Calculated properties

At the PBEsol on r2SCAN geometries level, an excess Ti atom in non-crystalline La<sub>2</sub>O<sub>3</sub> (q = +4, cell-to-cell mean) (remark: not checked against measurements; a learned potential made the glass; a saddle is unconfirmed; a lower path may be missing; the glass settles at the lowest site, which raises the barrier) shows an E<sub>m</sub> (10 Å, from lowest-energy site) of 7.98 eV. According to DD-PBE0 on r2SCAN geometries, an excess Co atom in non-crystalline SrTiO<sub>3</sub> (q = 0, cell-to-cell mean) (remark: not checked against measurements; a learned potential made the glass; charge or spin leaves the guest in some cells) has an E<sub>m</sub> (10 Å, from lowest-energy site) of 1.13 eV. According to r2SCAN meta-GGA, an excess Sr atom in non-crystalline Ta<sub>2</sub>O<sub>5</sub> (q = +2, cell-to-cell mean) (remark: not checked against measurements; a learned potential made the glass; a lower path may be missing) has an E<sub>m</sub> (10 Å, from lowest-energy site) of 3.04 eV. At the PBEsol on r2SCAN geometries level, an extra Zr atom in hydrogenated amorphous silicon nitride (SiN:H) with 20% H (charge 0, mean over cells) (remark: not checked against measurements; the glass is a bond-switching model; a lower path may be missing; a saddle is unconfirmed; the guest binds to a flaw of the glass in some cells) shows an E<sub>m</sub> (10 Å, from lowest-energy site) of 4.75 eV. According to r2SCAN+rVV10 on r2SCAN geometries, an excess Ba atom in non-crystalline La<sub>2</sub>O<sub>3</sub> (q = +2, cell-to-cell mean) (remark: not checked against measurements; a learned potential made the glass; the glass settles at the lowest site, which raises the barrier; a lower path may be missing) has an E<sub>m</sub> (10 Å, from lowest-energy site) of 4.11 eV. At the r2SCAN+rVV10 on r2SCAN geometries level, an extra Rh atom in amorphous Ge2As3Se5 (charge 0, mean over cells) (remark: not checked against measurements; a learned potential made the glass; charge or spin leaves the guest in some cells; the guest binds to a flaw of the glass in some cells; the glass settles at the lowest site, which raises the barrier) shows an E<sub>m</sub> (10 Å, from lowest-energy site) of 1.62 eV. At the r2SCAN+rVV10 on r2SCAN geometries level, an excess Ag atom in non-crystalline Al<sub>2</sub>O<sub>3</sub> (q = +1, cell-to-cell mean) (remark: not checked against measurements; a learned potential made the glass; a lower path may be missing; the glass settles at the lowest site, which raises the barrier) shows an E<sub>m</sub> (10 Å, from lowest-energy site) of 2.53 eV. At the r2SCAN+rVV10 on r2SCAN geometries level, an excess Ru atom in non-crystalline ZrSiO<sub>4</sub> (q = +1, cell-to-cell mean) (remark: not checked against measurements; a learned potential made the glass; an electronic state is unsure) shows an E<sub>m</sub> (10 Å, from lowest-energy site) of 1.67 eV. At the r2SCAN+rVV10 on r2SCAN geometries level, an excess Ni atom in non-crystalline In<sub>2</sub>O<sub>3</sub> (q = +3, cell-to-cell mean) (remark: not checked against measurements; a learned potential made the glass; a lower path may be missing) shows an E<sub>m</sub> (10 Å, from lowest-energy site) of 2.76 eV. According to DD-PBE0 on r2SCAN geometries, an excess Ca atom in non-crystalline La<sub>2</sub>Si<sub>2</sub>O<sub>7</sub> (q = +2, cell-to-cell mean) (remark: not checked against measurements; a learned potential made the glass) has an E<sub>m</sub> (10 Å, from lowest-energy site) of 2.19 eV. At the r2SCAN+rVV10 on r2SCAN geometries level, an excess Ru atom in non-crystalline Y<sub>2</sub>O<sub>3</sub> (q = 0, cell-to-cell mean) (remark: not checked against measurements; a learned potential made the glass; an electronic state is unsure; a lower path may be missing) shows an E<sub>m</sub> (10 Å, from lowest-energy site) of 2.97 eV. According to r2SCAN meta-GGA, an extra Sn atom in porous organosilicate glass (SiCOH) with two methyl groups to three Si (charge 0, mean over cells) (remark: not checked against measurements; the glass is a bond-switching model) has an E<sub>m</sub> (10 Å, from lowest-energy site) of 2.11 eV. According to DD-PBE0 on r2SCAN geometries, an extra Rh atom in amorphous SiO2 of ordinary density, built by bond switching (charge 0, mean over cells) (remark: not checked against measurements; the glass is a bond-switching model) has an E<sub>m</sub> (10 Å, from lowest-energy site) of 1.00 eV. At the PBEsol on r2SCAN geometries level, titanium interstitial in hydrogenated SiCN glass, 39 at.% hydrogen (q = 0, cell-to-cell mean) (remark: not checked against measurements; the glass is a bond-switching model; a lower path may be missing) shows an E<sub>m</sub> (10 Å, from lowest-energy site) of 3.46 eV. At the HSE06 on r2SCAN geometries level, a-SiO<sub>2</sub> (low density) containing one interstitial Ni atom (q = +1, cell-to-cell mean) (remark: not checked against measurements; the glass is a bond-switching model) shows an E<sub>m</sub> (10 Å, from lowest-energy site) of 0.85 eV. At the DD-PBE0 on r2SCAN geometries level, an excess Ni atom in non-crystalline La<sub>2</sub>Hf<sub>2</sub>O<sub>7</sub> (q = 0, cell-to-cell mean) (remark: not checked against measurements; a learned potential made the glass; an electronic state is unsure) shows an E<sub>m</sub> (10 Å, from lowest-energy site) of 1.61 eV. According to r2SCAN meta-GGA, an excess Ag atom in non-crystalline Si<sub>4</sub>O<sub>5</sub>N<sub>2</sub> (q = +1, cell-to-cell mean) (remark: not checked against measurements; a learned potential made the glass) has an E<sub>m</sub> (10 Å, from lowest-energy site) of 0.94 eV. At the r2SCAN+rVV10 on r2SCAN geometries level, an extra Ge atom in amorphous Ta2O5 (charge +4, mean over cells) (remark: not checked against measurements; a learned potential made the glass; a lower path may be missing) shows an E<sub>m</sub> (10 Å, from lowest-energy site) of 2.81 eV. At the r2SCAN+rVV10 on r2SCAN geometries level, an excess Mo atom in non-crystalline GeSe<sub>2</sub> (q = 0, cell-to-cell mean) (remark: not checked against measurements; a learned potential made the glass; an electronic state is unsure; the guest binds to a flaw of the glass in some cells; a lower path may be missing) shows an E<sub>m</sub> (10 Å, from lowest-energy site) of 2.46 eV. At the PBEsol on r2SCAN geometries level, an excess K atom in non-crystalline ZnSnO<sub>3</sub> (q = +1, cell-to-cell mean) (remark: not checked against measurements; a learned potential made the glass) shows an E<sub>m</sub> (10 Å, from lowest-energy site) of 2.42 eV. According to HSE06 on r2SCAN geometries, an extra Sr atom in porous organosilicate glass (SiCOH) with two methyl groups to three Si (charge +2, mean over cells) (remark: not checked against measurements; the glass is a bond-switching model) has an E<sub>m</sub> (10 Å, from lowest-energy site) of 1.28 eV. At the HSE06 on r2SCAN geometries level, an excess Ru atom in non-crystalline TiSi<sub>2</sub>O<sub>6</sub> (q = 0, cell-to-cell mean) (remark: not checked against measurements; a learned potential made the glass; an electronic state is unsure; charge or spin leaves the guest in some cells; a saddle is unconfirmed; a lower path may be missing) shows an E<sub>m</sub> (10 Å, from lowest-energy site) of 1.71 eV. At the HSE06 on r2SCAN geometries level, an excess Li atom in non-crystalline HfAl<sub>2</sub>O<sub>5</sub> (q = +1, cell-to-cell mean) (remark: not checked against measurements; a learned potential made the glass) shows an E<sub>m</sub> (10 Å, from lowest-energy site) of 1.87 eV. At the HSE06 on r2SCAN geometries level, one excess Mo atom in amorphous Si-rich silicon nitride (SiN) hydrogenated to 13 at.% H (q = 0, cell-to-cell mean) (remark: not checked against measurements; the glass is a bond-switching model; a lower path may be missing) shows an E<sub>m</sub> (10 Å, from lowest-energy site) of 3.57 eV.